Simulation summary

Task: estimate the ωB97M-V//ωB97X-D3(BJ) result for gaseous Y(MeCp) (name: (methylcyclopentadienyl)yttrium) (remark: a ground state's spin is unsure).
Answer: electronic energy of the triplet relative to the singlet 0.52 eV

Q: What does r2SCAN meta-GGA give for an O atom (bonded to 4 In; 2.75 Å from the defect) at interstitial H (charge +1; as a hydroxyl; nearest metals In at 2.5 Å, In at 2.5 Å, In at 2.7 Å, In at 2.8 Å and In at 2.9 Å) in amorphous In2O3 (a-In2O3) (remark: such values missed their lab check; a learned potential made the glass)?
A: The quadrupole coupling C_Q of ¹⁷O is -2.09 MHz and the field-gradient asymmetry η is 0.73.

Q: What does transition-state theory on optB88-vdW//r²SCAN+rVV10 give for the reaction Ru(tmm)(CO)3 → Ru(tmm)(CO)2* + CO (Ru(tmm)(CO)3 = tricarbonyl(trimethylenemethane)ruthenium) at a full inhibitor layer of HCOOH (bound by HCOOH + OH* → CHO2* + H2O; 1.4 per nm²) on methylated a-SiO2 slab modeling SiOCH, bearing 2.8 Si-CH3 groups and 1.4 OH groups per nm² (1.45 nm² surface unit cell, gas-phase pressure of 10 Pa) (remark: not checked against measurements; an unconfirmed saddle; one patch of a glass that a learned potential made; the slab may have a lower form; with estimated vibrations)?
A: The Arrhenius activation energy of the reaction from the adsorbed state (250 °C) is 1.65 eV, the log10 of the rate constant of the reaction from the adsorbed state in s⁻¹ (250 °C) is -2.8, the log10 of the reverse rate constant in s⁻¹ (250 °C) is 9.4 and the log10 of the reaction probability per collision (250 °C) is -15.2.

Q: What does rev-vdW-DF2 give for Ir(CH2CHCH2)2(ads) → Ir(CH2CHCH2)(CH2CCH2)(ads) + H(ads) on Si-terminated IrSi(011) (axes b < a < c) (remark: this method missed its lab check)?
A: The activation barrier from the adsorbed reactant is 0.91 eV.